| compound | symmetry | system | functional | remark | result |
|---|---|---|---|---|---|
| Yb4Mg4Fe3H22 | P-43m | holes | HSE06 with spin–orbit coupling | The holes are so heavy that they may hop rather than move in bands, which the calculation assumes | thermoelectric power at 900 K and a carrier density of 1e+19 cm⁻³ -802 μV/K; thermoelectric power at 900 K and a carrier density of 1e+20 cm⁻³ 475 μV/K |
| SrNiF6 | R-3m | holes | HSE06 with spin–orbit coupling | - | thermoelectric power at 900 K and a carrier density of 1e+18 cm⁻³ 825 μV/K; thermoelectric power at 900 K and a carrier density of 1e+19 cm⁻³ 626 μV/K; thermoelectric power at 900 K and a carrier density of 1e+20 cm⁻³ 429 μV/K; thermoelectric power at 900 K and a carrier density of 1e+21 cm⁻³ 238 μV/K |
| Ba5Bi2O10 | Cc | electron carriers | r2SCAN with spin–orbit coupling | - | thermoelectric power at 900 K and a carrier density of 1e+18 cm⁻³ -590 μV/K; thermoelectric power at 900 K and a carrier density of 1e+19 cm⁻³ -393 μV/K; thermoelectric power at 900 K and a carrier density of 1e+20 cm⁻³ -202 μV/K; thermoelectric power at 900 K and a carrier density of 1e+21 cm⁻³ -42 μV/K |
| Ir2ZnB2 | I4/mmm | electron carriers | HSE06 with spin–orbit coupling | - | thermoelectric power at 900 K and a carrier density of 1e+18 cm⁻³ 19 μV/K; thermoelectric power at 900 K and a carrier density of 1e+19 cm⁻³ 19 μV/K; thermoelectric power at 900 K and a carrier density of 1e+20 cm⁻³ 15 μV/K; thermoelectric power at 900 K and a carrier density of 1e+21 cm⁻³ -22 μV/K |
| HgInPSe | R3m | holes | HSE06 with spin–orbit coupling | - | thermoelectric power at 900 K and a carrier density of 1e+18 cm⁻³ 119 μV/K; thermoelectric power at 900 K and a carrier density of 1e+19 cm⁻³ 428 μV/K; thermoelectric power at 900 K and a carrier density of 1e+20 cm⁻³ 256 μV/K; thermoelectric power at 900 K and a carrier density of 1e+21 cm⁻³ 112 μV/K |
| 51R-carborundum | - | electron carriers | HSE06 with spin–orbit coupling | - | thermoelectric power at 900 K and a carrier density of 1e+18 cm⁻³ -574 μV/K; thermoelectric power at 900 K and a carrier density of 1e+19 cm⁻³ -376 μV/K; thermoelectric power at 900 K and a carrier density of 1e+20 cm⁻³ -190 μV/K; thermoelectric power at 900 K and a carrier density of 1e+21 cm⁻³ -107 μV/K |
| PbSnTe2 | R3m | holes | HSE06 with spin–orbit coupling | - | thermoelectric power at 900 K and a carrier density of 1e+19 cm⁻³ -3 μV/K |
| LaHBr2 | P6_3/mmc | electron carriers | HSE06 with spin–orbit coupling | - | thermoelectric power at 900 K and a carrier density of 1e+18 cm⁻³ -750 μV/K; thermoelectric power at 900 K and a carrier density of 1e+19 cm⁻³ -552 μV/K; thermoelectric power at 900 K and a carrier density of 1e+20 cm⁻³ -360 μV/K; thermoelectric power at 900 K and a carrier density of 1e+21 cm⁻³ -203 μV/K |
| Ca4BiSbS | I4mm | electron carriers | HSE06 with spin–orbit coupling | - | thermoelectric power at 900 K and a carrier density of 1e+18 cm⁻³ -589 μV/K; thermoelectric power at 900 K and a carrier density of 1e+19 cm⁻³ -400 μV/K; thermoelectric power at 900 K and a carrier density of 1e+20 cm⁻³ -225 μV/K; thermoelectric power at 900 K and a carrier density of 1e+21 cm⁻³ -101 μV/K |
| Ba5Nb2O10 | Cmc2_1 | electron carriers | r2SCAN with spin–orbit coupling | - | thermoelectric power at 900 K and a carrier density of 1e+18 cm⁻³ -675 μV/K; thermoelectric power at 900 K and a carrier density of 1e+19 cm⁻³ -477 μV/K; thermoelectric power at 900 K and a carrier density of 1e+20 cm⁻³ -282 μV/K; thermoelectric power at 900 K and a carrier density of 1e+21 cm⁻³ -104 μV/K |
| Sr5Sn3 | I4/mcm | holes | r2SCAN with spin–orbit coupling | The undoped crystal's own electrons and holes change the coefficient by 10 μV/K or more up to 10²¹ per cm³ at 300 K, up to 10²¹ at 600 K and up to 10²¹ at 900 K, and the second set's often at heavier doping and lower temperature too. Those values, of which some even have their sign reversed, hang on the overlap, and on giving electrons and holes the same relaxation time. r2SCAN can close a real gap. HSE06 gives these bands no gap | thermoelectric power at 900 K and a carrier density of 1e+21 cm⁻³ 11 μV/K |
| LaAuSb | P6_3/mmc | electron carriers | r2SCAN with spin–orbit coupling | The undoped crystal's own electrons and holes change the coefficient by 10 μV/K or more up to 10²⁰ per cm³ at 300 K, up to 10²⁰ at 600 K and up to 10²⁰ at 900 K, and the second set's often at heavier doping and lower temperature too. Those values, of which some even have their sign reversed, hang on the overlap, and on giving electrons and holes the same relaxation time. r2SCAN can close a real gap | thermoelectric power at 900 K and a carrier density of 1e+18 cm⁻³ -3 μV/K; thermoelectric power at 900 K and a carrier density of 1e+19 cm⁻³ -5 μV/K; thermoelectric power at 900 K and a carrier density of 1e+20 cm⁻³ -35 μV/K |
| AgCu2VSe4 | P-42m | electrons | HSE06 with spin–orbit coupling | - | thermoelectric power at 900 K and a carrier density of 1e+18 cm⁻³ -835 μV/K; thermoelectric power at 900 K and a carrier density of 1e+19 cm⁻³ -642 μV/K; thermoelectric power at 900 K and a carrier density of 1e+20 cm⁻³ -445 μV/K; thermoelectric power at 900 K and a carrier density of 1e+21 cm⁻³ -252 μV/K |
| Cs2S | Pnma | electrons | HSE06 with spin–orbit coupling | - | thermoelectric power at 900 K and a carrier density of 1e+18 cm⁻³ -503 μV/K; thermoelectric power at 900 K and a carrier density of 1e+19 cm⁻³ -309 μV/K; thermoelectric power at 900 K and a carrier density of 1e+20 cm⁻³ -147 μV/K |
| BaGaAlS4 | P4/nbm | holes | HSE06 with spin–orbit coupling | - | thermoelectric power at 900 K and a carrier density of 1e+18 cm⁻³ 737 μV/K; thermoelectric power at 900 K and a carrier density of 1e+19 cm⁻³ 539 μV/K; thermoelectric power at 900 K and a carrier density of 1e+20 cm⁻³ 342 μV/K; thermoelectric power at 900 K and a carrier density of 1e+21 cm⁻³ 154 μV/K |
| Mg2InSbN4 | Pmn21 | holes | HSE06 with spin–orbit coupling | - | thermoelectric power at 900 K and a carrier density of 1e+18 cm⁻³ 785 μV/K; thermoelectric power at 900 K and a carrier density of 1e+19 cm⁻³ 587 μV/K; thermoelectric power at 900 K and a carrier density of 1e+20 cm⁻³ 391 μV/K; thermoelectric power at 900 K and a carrier density of 1e+21 cm⁻³ 207 μV/K |
| Cu(C4H4N2)(SCN) | P2_1 | electron carriers | r2SCAN with spin–orbit coupling | The undoped crystal's own electrons and holes change the coefficient by 10 μV/K or more up to 10¹⁸ per cm³ at 900 K, and the second set's often at heavier doping and lower temperature too. Those values hang on the gap, and on giving electrons and holes the same relaxation time. r2SCAN usually makes a gap too narrow. HSE06 gives these bands a gap of 2.49 eV; The electrons are so heavy that they may hop rather than move in bands, which the calculation assumes | thermoelectric power at 900 K and a carrier density of 1e+18 cm⁻³ -308 μV/K |
| Hg3SiS2F6 | P-3m1 | holes | HSE06 with spin–orbit coupling | - | thermoelectric power at 900 K and a carrier density of 1e+18 cm⁻³ 828 μV/K; thermoelectric power at 900 K and a carrier density of 1e+19 cm⁻³ 629 μV/K; thermoelectric power at 900 K and a carrier density of 1e+20 cm⁻³ 432 μV/K; thermoelectric power at 900 K and a carrier density of 1e+21 cm⁻³ 238 μV/K |
| ordered PbZr0.5Ti0.5O3 | P4mm | electron carriers | HSE06 with spin–orbit coupling | - | thermoelectric power at 900 K and a carrier density of 1e+18 cm⁻³ -518 μV/K; thermoelectric power at 900 K and a carrier density of 1e+19 cm⁻³ -323 μV/K; thermoelectric power at 900 K and a carrier density of 1e+20 cm⁻³ -156 μV/K; thermoelectric power at 900 K and a carrier density of 1e+21 cm⁻³ -106 μV/K |
| 2H-silver aluminium oxide | - | electron carriers | r2SCAN with spin–orbit coupling | - | thermoelectric power at 900 K and a carrier density of 1e+21 cm⁻³ -75 μV/K |
| B6C | R-3m | holes | HSE06 with spin–orbit coupling | - | thermoelectric power at 900 K and a carrier density of 1e+18 cm⁻³ 0 μV/K; thermoelectric power at 900 K and a carrier density of 1e+19 cm⁻³ 8 μV/K; thermoelectric power at 900 K and a carrier density of 1e+20 cm⁻³ 89 μV/K; thermoelectric power at 900 K and a carrier density of 1e+21 cm⁻³ 185 μV/K |
| epsilon-indium(II) selenide | - | holes | HSE06 with spin–orbit coupling | - | thermoelectric power at 900 K and a carrier density of 1e+21 cm⁻³ 54 μV/K |
| Ag2CdSnS4 | Pm | holes | HSE06 with spin–orbit coupling | - | thermoelectric power at 900 K and a carrier density of 1e+18 cm⁻³ -146 μV/K; thermoelectric power at 900 K and a carrier density of 1e+19 cm⁻³ 192 μV/K; thermoelectric power at 900 K and a carrier density of 1e+20 cm⁻³ 284 μV/K; thermoelectric power at 900 K and a carrier density of 1e+21 cm⁻³ 132 μV/K |
| Li8Pb3 | R-3m | holes | HSE06 with spin–orbit coupling | - | thermoelectric power at 900 K and a carrier density of 1e+21 cm⁻³ 5 μV/K |
| Nd4Cu2O7 | C2/m | holes | DFT-HSE06 | - | thermoelectric power at 900 K and a carrier density of 1e+18 cm⁻³ 788 μV/K; thermoelectric power at 900 K and a carrier density of 1e+19 cm⁻³ 589 μV/K; thermoelectric power at 900 K and a carrier density of 1e+20 cm⁻³ 390 μV/K; thermoelectric power at 900 K and a carrier density of 1e+21 cm⁻³ 186 μV/K |
| β-zirconium(II) iodide | - | holes | r2SCAN with spin–orbit coupling | The undoped crystal's own electrons and holes change the coefficient by 10 μV/K or more up to 10¹⁸ per cm³ at 300 K, up to 10²⁰ at 600 K and up to 10²⁰ at 900 K, and the second set's often at heavier doping and lower temperature too. Those values, of which some even have their sign reversed, hang on the gap, and on giving electrons and holes the same relaxation time. r2SCAN usually makes a gap too narrow. HSE06 gives these bands a gap of 0.65 eV | thermoelectric power at 900 K and a carrier density of 1e+19 cm⁻³ -13 μV/K |
| hexagonal GST225 | - | electron carriers | HSE06 with spin–orbit coupling | - | thermoelectric power at 900 K and a carrier density of 1e+18 cm⁻³ 47 μV/K; thermoelectric power at 900 K and a carrier density of 1e+19 cm⁻³ -150 μV/K; thermoelectric power at 900 K and a carrier density of 1e+20 cm⁻³ -236 μV/K; thermoelectric power at 900 K and a carrier density of 1e+21 cm⁻³ -139 μV/K |
| Ba3Co(CN)3 | P6_3/m | electron carriers | HSE06 with spin–orbit coupling | - | thermoelectric power at 900 K and a carrier density of 1e+18 cm⁻³ -620 μV/K; thermoelectric power at 900 K and a carrier density of 1e+19 cm⁻³ -468 μV/K; thermoelectric power at 900 K and a carrier density of 1e+20 cm⁻³ -277 μV/K; thermoelectric power at 900 K and a carrier density of 1e+21 cm⁻³ -125 μV/K |
| LiHC2O2 | P-1 | holes | HSE06 with spin–orbit coupling | - | thermoelectric power at 900 K and a carrier density of 1e+18 cm⁻³ 785 μV/K; thermoelectric power at 900 K and a carrier density of 1e+19 cm⁻³ 587 μV/K; thermoelectric power at 900 K and a carrier density of 1e+20 cm⁻³ 388 μV/K; thermoelectric power at 900 K and a carrier density of 1e+21 cm⁻³ 185 μV/K |
| sodium octahydridotriborate | Pmn2_1 | electron carriers | HSE06 with spin–orbit coupling | - | thermoelectric power at 900 K and a carrier density of 1e+18 cm⁻³ -751 μV/K; thermoelectric power at 900 K and a carrier density of 1e+19 cm⁻³ -553 μV/K; thermoelectric power at 900 K and a carrier density of 1e+20 cm⁻³ -355 μV/K; thermoelectric power at 900 K and a carrier density of 1e+21 cm⁻³ -165 μV/K |
| Ag3SbSe4 | I-42m | holes | HSE06 with spin–orbit coupling | - | thermoelectric power at 900 K and a carrier density of 1e+18 cm⁻³ -101 μV/K; thermoelectric power at 900 K and a carrier density of 1e+19 cm⁻³ 377 μV/K; thermoelectric power at 900 K and a carrier density of 1e+20 cm⁻³ 305 μV/K; thermoelectric power at 900 K and a carrier density of 1e+21 cm⁻³ 146 μV/K |
| Hf3Ir5B2 | P4/mbm | electron carriers | r2SCAN with spin–orbit coupling | The undoped crystal's own electrons and holes change the coefficient by 10 μV/K or more up to 10²¹ per cm³ at 300 K, up to 10²¹ at 600 K and up to 10²¹ at 900 K, and the second set's often at heavier doping and lower temperature too. Those values hang on the overlap, and on giving electrons and holes the same relaxation time. r2SCAN can close a real gap. HSE06 gives these bands no gap | thermoelectric power at 900 K and a carrier density of 1e+20 cm⁻³ -4 μV/K |